First-principles data

crystal, system, functional, remark, result
CH₃N(CH₃)NH(ads) → CH₃N(CH₂)NH(ads) + H(ads) on the Pt(111) surface, -, harmonic transition-state theory on rev-vdW-DF2, "this method missed its lab check on barriers; the barrier may be too low, as DFT didn't follow the whole path", "log10 of the forward rate constant in s⁻¹ at 200 °C 5.7; log10 of the forward rate constant in s⁻¹ at 300 °C 7.3; log10 of the forward rate constant in s⁻¹ at 400 °C 8.5; common logarithm of the rate constant of the back reaction in s⁻¹ per site, at 300 °C and unit coverages 6.4"
reaction TaCl* → Ta* + Cl* on Al-terminated Al₃Ta(110) precovered with 2.9 I per nm², slab cell with a surface area of 1.4 nm², harmonic transition-state theory on optB88-vdW//rev-vdW-DF2, the same calculation in rev-vdW-DF2 missed its lab check on clean surfaces' barriers; an adsorbed state may be short-lived, "log10 of the forward rate constant in s⁻¹ at 200 °C 8.1; log10 of the forward rate constant in s⁻¹ at 300 °C 8.8; log10 of the forward rate constant in s⁻¹ at 400 °C 9.4; common logarithm of the rate constant of the back reaction in s⁻¹ per site, at 300 °C and unit coverages 10.0"
the reaction CH3CH(CH3)NC(CH3)NC(CH3)CH3* → CH3CH(CH2)NC(CH3)NC(CH3)CH3* + H* on Al-terminated NiAl(100), -, harmonic transition-state theory on r²SCAN+rVV10//rev-vdW-DF2, the same calculation in rev-vdW-DF2 missed its lab check on barriers, "log10 of the forward rate constant in s⁻¹ at 200 °C 1.8; log10 of the forward rate constant in s⁻¹ at 300 °C 3.5; log10 of the forward rate constant in s⁻¹ at 400 °C 4.7; common logarithm of the rate constant of the back reaction in s⁻¹ per site, at 300 °C and unit coverages -2.6; log10 of the probability of reaction per surface impingement from the gas at 300 °C 0.0"
reaction Rh(EtCp)(chd)* → Rh(cyclo[CH2CHCHCHCHCH])(EtCp)* + H* on Rh(111) precovered with 7.6 O per nm², "1.57 nm² cell, chd: 1,3-cyclohexadiene", harmonic transition-state theory on rev-vdW-DF2, "this method missed its lab check on clean surfaces' barriers; the layer rearranges into a lower form than its reference; includes a transfer of charge that depends on the cell, and is probably overstated; the layer has a lower arrangement that the search missed; counts from the reactant's rearranged layer; the top may be too high, as its layer is in a higher form than the reactant's; the search may have missed a lower arrangement of the layer; may be too fast, as any rise to the separated fragments isn't counted", log10 of the forward rate constant in s⁻¹ at 200 °C 10.4; log10 of the forward rate constant in s⁻¹ at 300 °C 10.8; log10 of the forward rate constant in s⁻¹ at 400 °C 11.0
dissociation of adsorbed OH into adsorbed H and O on Al/Ru-terminated RuAl(110), -, harmonic transition-state theory on RPBE//rev-vdW-DF2, -, "log10 of the forward rate constant in s⁻¹ at 200 °C 4.9; log10 of the forward rate constant in s⁻¹ at 300 °C 6.3; log10 of the forward rate constant in s⁻¹ at 400 °C 7.2; common logarithm of the rate constant of the back reaction in s⁻¹ per site, at 300 °C and unit coverages 1.4"
the reaction Ir(Me-amd)(CO)2* → Ir(CH3NC(CH3)NCH2)(CO)2* + H* on Ir(111) precovered with 6.2 CH3 per nm², "1.61 nm² cell, Me-amd: N,N'-dimethylacetamidinate", harmonic transition-state theory on rev-vdW-DF2, "this method missed its lab check on clean surfaces' barriers; may be too fast, as any rise to the separated fragments isn't counted", "log10 of the forward rate constant in s⁻¹ at 200 °C 5.5; log10 of the forward rate constant in s⁻¹ at 300 °C 6.8; log10 of the forward rate constant in s⁻¹ at 400 °C 7.7; base-10 logarithm of the reaction probability per incident gas molecule at 300 °C, if not blocked by the layer -0.1"
reaction SiH3N(CH3)2* → N(CH3)2* + SiH3* on Si-terminated IrSi(011) (axes b < a < c) precovered with 3.8 N(CH3)2 per nm², slab cell with a surface area of 1.57 nm², harmonic transition-state theory on rev-vdW-DF2, "this method missed its lab check on clean surfaces' barriers; the layer rearranges into a higher form than its reference, and a lower one may exist; it may split as it lands; only an estimate, as no saddle converged; may be too fast, as any rise to the separated fragments isn't counted", log10 of the forward rate constant in s⁻¹ at 200 °C 10.1; log10 of the forward rate constant in s⁻¹ at 300 °C 10.5; log10 of the forward rate constant in s⁻¹ at 400 °C 10.8
dissociation of adsorbed H₂ into 2 adsorbed H on Al/Ir-terminated IrAl(110) precovered with H at 11.7 atoms/nm², slab cell with a surface area of 1.02 nm², harmonic transition-state theory on rev-vdW-DF2, this method missed its lab check on clean surfaces' barriers, "log10 of the forward rate constant in s⁻¹ at 200 °C -0.4; log10 of the forward rate constant in s⁻¹ at 300 °C 1.3; log10 of the forward rate constant in s⁻¹ at 400 °C 2.5; common logarithm of the rate constant of the back reaction in s⁻¹ per site, at 300 °C and unit coverages -3.0; base-10 logarithm of the reaction probability per incident gas molecule at 300 °C, if not blocked by the layer -10.3"
the reaction Si3H8* → SiH3SiH2SiH2* + H* on Si-terminated CoSi2(111) precovered with 1.8 PF3 per nm², 1.12 nm² cell, harmonic transition-state theory on optB88-vdW//rev-vdW-DF2, the same calculation in rev-vdW-DF2 missed its lab check on clean surfaces' barriers, "log10 of the forward rate constant in s⁻¹ at 200 °C 5.7; log10 of the forward rate constant in s⁻¹ at 300 °C 6.8; log10 of the forward rate constant in s⁻¹ at 400 °C 7.6; common logarithm of the rate constant of the back reaction in s⁻¹ per site, at 300 °C and unit coverages 2.9; base-10 logarithm of the reaction probability per incident gas molecule at 300 °C, if not blocked by the layer -3.3"
"Si₃H₈(ads) → SiH₃SiH₂(ads) + SiH₃(ads) on Mo₃Si(110) (Si termination, Si precoverage 8.9 nm⁻²)", slab cell with a surface area of 1.35 nm², harmonic transition-state theory on r²SCAN+rVV10//rev-vdW-DF2, the same calculation in rev-vdW-DF2 missed its lab check on clean surfaces' barriers, "log10 of the forward rate constant in s⁻¹ at 200 °C 4.4; log10 of the forward rate constant in s⁻¹ at 300 °C 5.6; log10 of the forward rate constant in s⁻¹ at 400 °C 6.5; common logarithm of the rate constant of the back reaction in s⁻¹ per site, at 300 °C and unit coverages -6.7; log10 of the probability of reaction per surface impingement from the gas at 300 °C -6.2"
reaction cyclo[CH2CH2CHCHCH]* → CpH* + H* on Al/Cu-terminated θ-CuAl2(101), -, harmonic transition-state theory on optB88-vdW//rev-vdW-DF2, the same calculation in rev-vdW-DF2 missed its lab check on barriers, "log10 of the forward rate constant in s⁻¹ at 200 °C 5.8; log10 of the forward rate constant in s⁻¹ at 300 °C 7.1; log10 of the forward rate constant in s⁻¹ at 400 °C 8.1; common logarithm of the rate constant of the back reaction in s⁻¹ per site, at 300 °C and unit coverages 10.1"
reaction Mo((CH3)3CN)Cl2* → Mo((CH3)3CN)Cl* + Cl* on Mo(110), -, harmonic transition-state theory on r²SCAN+rVV10//rev-vdW-DF2, "the same calculation in rev-vdW-DF2 missed its lab check on barriers; a bond is so stretched that an adsorbate may be little more than its pieces; no saddle, as the path falls straight to the products", log10 of the forward rate constant in s⁻¹ at 200 °C 13.0; log10 of the forward rate constant in s⁻¹ at 300 °C 13.0; log10 of the forward rate constant in s⁻¹ at 400 °C 13.0
the reaction Ti(N(CH3)2)2Cl2* → Ti(N(CH3)2)2Cl* + Cl* on Al-terminated γ-TiAl(110) precovered with 7.3 CH3 per nm², 1.37 nm² cell, harmonic transition-state theory on optB88-vdW//rev-vdW-DF2, "the same calculation in rev-vdW-DF2 missed its lab check on clean surfaces' barriers; the surface itself rearranges; the layer rearranges into a lower form than its reference; an adsorbed state may be short-lived; the barrier may be far too high, as the path may not begin at the reactant's lowest pose; counts from the reactant's rearranged layer; may be too fast, as any rise to the separated fragments isn't counted", log10 of the forward rate constant in s⁻¹ at 200 °C 2.8; log10 of the forward rate constant in s⁻¹ at 300 °C 4.3; log10 of the forward rate constant in s⁻¹ at 400 °C 5.4
*Si₃H₈ decomposition to *SiH₃SiH₂ + *SiH₃ over the Si-terminated (111) facet of NiSi₂ already covered by 15.6 Ni adatoms per nm², slab cell with a surface area of 1.15 nm², harmonic transition-state theory on rev-vdW-DF2, "this method missed its lab check on clean surfaces' barriers; an adsorbate has partly split; it may split as it lands; the barrier may be far too high, as the path may not begin at the reactant's lowest pose; the saddle is mainly another motion than the bond's breaking", log10 of the forward rate constant in s⁻¹ at 200 °C 5.5; log10 of the forward rate constant in s⁻¹ at 300 °C 6.8; log10 of the forward rate constant in s⁻¹ at 400 °C 7.7
SiHCl₃(a) → SiHCl₂(a) + Cl(a) on Si-terminated TaSi₂(101̄2) predosed to a coverage of 15.7 F atoms/nm², slab cell with a surface area of 1.53 nm², harmonic transition-state theory on rev-vdW-DF2, "this method missed its lab check on clean surfaces' barriers; the surface itself rearranges; the layer rearranges into a lower form than its reference; the layer has a lower arrangement that the search missed; counts from the reactant's rearranged layer; the top may be too high, as its layer is in a higher form than the reactant's; the search may have missed a lower arrangement of the layer; may include a further rebuilding of the surface; further bonds break past the saddle", log10 of the forward rate constant in s⁻¹ at 200 °C -16.1; log10 of the forward rate constant in s⁻¹ at 300 °C -11.2; log10 of the forward rate constant in s⁻¹ at 400 °C -7.7
reaction Me-amd* → CH3NC(CH3)NCH2* + H* on Ru(10-15) precovered with 23.6 B per nm², "1.35 nm² cell, Me-amd: N,N'-dimethylacetamidinate", harmonic transition-state theory on rev-vdW-DF2, "this method missed its lab check on clean surfaces' barriers; the surface itself rearranges; the layer rearranges into a higher form than its reference, and a lower one may exist; the barrier may be far too high, as the path may not begin at the reactant's lowest pose; the search may have missed a lower arrangement of the layer; the barrier may be too low, as DFT didn't follow the whole path", log10 of the forward rate constant in s⁻¹ at 200 °C 0.2; log10 of the forward rate constant in s⁻¹ at 300 °C 2.3; log10 of the forward rate constant in s⁻¹ at 400 °C 3.8
fragmentation Ta(NH₂)(HI)I₄(a) → Ta(NH₂)I₄(a) + HI(a) on (101̄1)-oriented ε-TaN with nitrogen termination, -, harmonic transition-state theory on optB88-vdW//rev-vdW-DF2, the same calculation in rev-vdW-DF2 missed its lab check on barriers; further bonds break past the saddle, "log10 of the forward rate constant in s⁻¹ at 200 °C 10.1; log10 of the forward rate constant in s⁻¹ at 300 °C 10.6; log10 of the forward rate constant in s⁻¹ at 400 °C 10.9; common logarithm of the rate constant of the back reaction in s⁻¹ per site, at 300 °C and unit coverages -19.0"
reaction SiH3N(CH3)2* → N(CH3)2* + SiH3* on Ru/Si-terminated CsCl-type RuSi(110) precovered with 4.1 N(CH3)2 per nm², slab cell with a surface area of 0.97 nm², harmonic transition-state theory on RPBE//rev-vdW-DF2, "the surface itself rearranges; the layer rearranges into a higher form than its reference, and a lower one may exist; a pose with a barely broken bond is lower; an adsorbed state may be short-lived; the saddle has no imaginary mode on a rigid slab; may be too fast, as any rise to the separated fragments isn't counted; further bonds break past the saddle; the reactant is unbound in this method, so this means little", log10 of the forward rate constant in s⁻¹ at 200 °C -11.5; log10 of the forward rate constant in s⁻¹ at 300 °C -7.5; log10 of the forward rate constant in s⁻¹ at 400 °C -4.6
SiIN(CH₃)₂* → SiN(CH₃)₂* + I* on Si/Ti-terminated Ti₅Si₃(0001), -, harmonic transition-state theory on RPBE//rev-vdW-DF2, the program warned about an electronic state, "log10 of the forward rate constant in s⁻¹ at 200 °C 3.6; log10 of the forward rate constant in s⁻¹ at 300 °C 5.2; log10 of the forward rate constant in s⁻¹ at 400 °C 6.3; common logarithm of the rate constant of the back reaction in s⁻¹ per site, at 300 °C and unit coverages -2.4"
the reaction SiH3N(CH3)2* → SiH2N(CH3)2* + H* on Si-terminated tetragonal WSi2(112) precovered with 4.0 N(CH3)2 per nm², 1.24 nm² cell, harmonic transition-state theory on RPBE//rev-vdW-DF2, "may be too fast, as any rise to the separated fragments isn't counted; the reactant is unbound in this method, so this means little", log10 of the forward rate constant in s⁻¹ at 200 °C -11.6; log10 of the forward rate constant in s⁻¹ at 300 °C -7.6; log10 of the forward rate constant in s⁻¹ at 400 °C -4.8
dissociation of adsorbed COH into adsorbed CO and H on Si/Ti-terminated C54 TiSi₂(131) (a < b < c setting), -, harmonic transition-state theory on rev-vdW-DF2, this method missed its lab check on barriers, "log10 of the forward rate constant in s⁻¹ at 200 °C 7.6; log10 of the forward rate constant in s⁻¹ at 300 °C 8.6; log10 of the forward rate constant in s⁻¹ at 400 °C 9.2; common logarithm of the rate constant of the back reaction in s⁻¹ per site, at 300 °C and unit coverages -0.4"
"Si₂Cl₆* → SiCl₂SiCl₃* + Cl* on CoSi(100) (Co/Si-terminated) with 1.3 nm⁻² of preadsorbed N,N'-diisopropylacetamidinate", "1.56 nm² cell, iPr-amd: N,N'-diisopropylacetamidinate", harmonic transition-state theory on rev-vdW-DF2, "this method missed its lab check on clean surfaces' barriers; may be too fast, as any rise to the separated fragments isn't counted", "log10 of the forward rate constant in s⁻¹ at 200 °C 11.8; log10 of the forward rate constant in s⁻¹ at 300 °C 12.0; log10 of the forward rate constant in s⁻¹ at 400 °C 12.1; base-10 logarithm of the reaction probability per incident gas molecule at 300 °C, if not blocked by the layer 0.0"
the reaction ZrCp2Cl2* + Al(C2H5)3* → Al(C2H5)3Cl* + ZrCp2Cl* on Al-terminated D023-ZrAl3(110), -, harmonic transition-state theory on RPBE//rev-vdW-DF2, -, "log₁₀(k1/s⁻¹), forward step, per site with θ = 1 for each adsorbed reactant, T = 200 °C 6.0; log₁₀(k1/s⁻¹), forward step, per site with θ = 1 for each adsorbed reactant, T = 300 °C 7.3; log₁₀(k1/s⁻¹), forward step, per site with θ = 1 for each adsorbed reactant, T = 400 °C 8.3; common logarithm of the rate constant of the back reaction in s⁻¹ per site, at 300 °C and unit coverages 4.5"
the reaction RhCl(CO)2* + H* → Rh(CO)2* + HCl* on Si-terminated MnP-type RhSi(011) (axes b < a < c) precovered with 12.6 H per nm², 1.58 nm² cell, harmonic transition-state theory on r²SCAN+rVV10//rev-vdW-DF2, "the same calculation in rev-vdW-DF2 missed its lab check on clean surfaces' barriers; the layer rearranges into a higher form than its reference, and a lower one may exist; it may split as it lands; may be too fast, as any rise to the separated fragments isn't counted", "log₁₀(k1/s⁻¹), forward step, per site with θ = 1 for each adsorbed reactant, T = 200 °C -2.0; log₁₀(k1/s⁻¹), forward step, per site with θ = 1 for each adsorbed reactant, T = 300 °C 0.7; log₁₀(k1/s⁻¹), forward step, per site with θ = 1 for each adsorbed reactant, T = 400 °C 2.6"
the reaction MoI* → Mo* + I* on Mo/Si-terminated tetragonal MoSi2(110), -, harmonic transition-state theory on r²SCAN+rVV10//rev-vdW-DF2, the same calculation in rev-vdW-DF2 missed its lab check on barriers, "log10 of the forward rate constant in s⁻¹ at 200 °C 3.6; log10 of the forward rate constant in s⁻¹ at 300 °C 5.2; log10 of the forward rate constant in s⁻¹ at 400 °C 6.3; common logarithm of the rate constant of the back reaction in s⁻¹ per site, at 300 °C and unit coverages 11.4"
the reaction SiH3CH3* → CH3* + SiH3* on Ni/Si-terminated NiSi(111) precovered with 5.2 CH3 per nm², 1.16 nm² cell, harmonic transition-state theory on RPBE//rev-vdW-DF2, "the barrier may be too high, as the path starts above the reactants' lowest state; the layer rearranges into a higher form than its reference, and a lower one may exist; the reactant is unbound in this method, so this means little", log10 of the forward rate constant in s⁻¹ at 200 °C -16.1; log10 of the forward rate constant in s⁻¹ at 300 °C -11.6; log10 of the forward rate constant in s⁻¹ at 400 °C -8.5
AlHCl₂* → AlCl₂* + H* on the Al-terminated Ni₂Al₃(101̄1) surface, -, harmonic transition-state theory on RPBE//rev-vdW-DF2, -, "log10 of the forward rate constant in s⁻¹ at 200 °C 9.5; log10 of the forward rate constant in s⁻¹ at 300 °C 10.2; log10 of the forward rate constant in s⁻¹ at 400 °C 10.6; common logarithm of the rate constant of the back reaction in s⁻¹ per site, at 300 °C and unit coverages 9.7; log10 of the probability of reaction per surface impingement from the gas at 300 °C 0.0"
CHCHCHCH* → CHCHCCH* + H* on Hf/N-terminated HfN(100), -, harmonic transition-state theory on optB88-vdW//rev-vdW-DF2, the same calculation in rev-vdW-DF2 missed its lab check on barriers, "log10 of the forward rate constant in s⁻¹ at 200 °C 1.0; log10 of the forward rate constant in s⁻¹ at 300 °C 3.2; log10 of the forward rate constant in s⁻¹ at 400 °C 4.8; common logarithm of the rate constant of the back reaction in s⁻¹ per site, at 300 °C and unit coverages 5.0"
reaction MoH2Cp2* → MoHCp2* + H* on Si-terminated Mo5Si3(110), -, harmonic transition-state theory on rev-vdW-DF2, this method missed its lab check on barriers, "log10 of the forward rate constant in s⁻¹ at 200 °C 11.7; log10 of the forward rate constant in s⁻¹ at 300 °C 12.1; log10 of the forward rate constant in s⁻¹ at 400 °C 12.4; common logarithm of the rate constant of the back reaction in s⁻¹ per site, at 300 °C and unit coverages 4.8; log10 of the probability of reaction per surface impingement from the gas at 300 °C 0.0"